Simulation summary

| crystal | system | functional | remark | ΔG° at 25 °C [kJ/mol] |
|---|---|---|---|---|
| the aqueous conversion of [Ta(C2H3O2)(OH)4(H2O)] (octahedral, singlet, ligand bound by 1 carboxyl O) to [Ta(C2H3O2)(OH)4] (octahedral, singlet, ligand bound by 2 carboxyl O) | balanced by liquid water; ligand, in any protonation state: acetate | PBE0-D3(BJ)/SMD//B3LYP-D4 with no outer waters | not checked against measurements | 9.2 |